HgTe (F-43m), (110) surface, 9.2 Å film by PET-OMat-S (machine-learned potential) -> specific surface energy 0.09 J/m^2